LAK gives a neutral O interstitial in HfGe in Fm-3m (32-atom cell, Ge-rich) (remark: doubtful: it includes the strain energy of another functional's geometry) an energy of formation of -1.51 eV.

DFT-PBEsol predicts that Cd<sub>Zn</sub> (q = 0) (site 5 of 5) in monoclinic ordered Mg<sub>0.125</sub>Cd<sub>0.25</sub>Zn<sub>0.625</sub>O in Pm (vs. pure elements, 32 atoms/cell) has an energy of formation of 0.99 eV.

DFT (r2SCAN) gives V<sub>Pt</sub> (q = 0) (next to 2 S and 4 Se) in a sheet of ordered PtS<sub>0.5</sub>Se<sub>1.5</sub> (vs. pure elements, 24 atoms/cell) an energy of formation of 3.88 eV.

DFT-PBEsol predicts that Ir<sub>Ga</sub> (q = 0) in hexagonal FeIrGa in P-62m (vs. pure elements, 27 atoms/cell) has an energy of formation of 0.83 eV.

MACE-MPA-0 (machine-learned potential) predicts that a neutral Ta vacancy (site 2 of 4) in Ta15Ru in Pm-3m (32-atom cell, Ru-rich) has an energy of formation of 2.43 eV.

DFT-PBEsol gives F<sub>i</sub> (q = 0) in orthorhombic Cd<sub>6</sub>SSe<sub>2</sub>Te<sub>3</sub> in C222 (vs. pure elements, 24 atoms/cell) an energy of formation of -2.06 eV.

PET-OMat-S (machine-learned potential) predicts that a neutral Ni vacancy (9-fold site) in CeNiZn in P-62m (27-atom cell, from the pure elements) has an energy of formation of 1.20 eV.

PET-MAD-S 1.6 (machine-learned potential) gives a neutral Sc-on-Ru antisite in ScRuGa in P-62m (27-atom cell, from the pure elements) an energy of formation of 1.01 eV.